Simulation summary

crystal; space group; functional; computed difference between the lowest direct and fundamental band gaps (E_dir − E_g) in DD-RSH-CAM [eV]
baddeleyite-type NbON; -; DD-RSH-CAM with spin-orbit coupling; 0.14
CuAl2Si2As5; P1, no. 1; DD-RSH-CAM with spin-orbit coupling; 0.05
In4SeS3; R3m, no. 160; DD-RSH-CAM with spin-orbit coupling; 0.00
In2Si2O7; P41212; DD-RSH-CAM with spin-orbit coupling; 0.05
BaSrScGaO5; C2; DD-RSH-CAM with spin-orbit coupling; 0.00
BaPbAl4O8; Pm; DD-RSH-CAM with spin-orbit coupling; 0.04
HfOBr2; Immm, no. 71; DD-RSH-CAM with spin-orbit coupling; 0.15
BeSiN2; P-4m2; DD-RSH-CAM; 0.19
Cd5P2I4; C222, no. 21; DD-RSH-CAM with spin-orbit coupling; 0.00
Be2AlF7; R-3, no. 148; DD-RSH-CAM; 0.18
SnP2O6; R-3, no. 148; DD-RSH-CAM with spin-orbit coupling; 0.03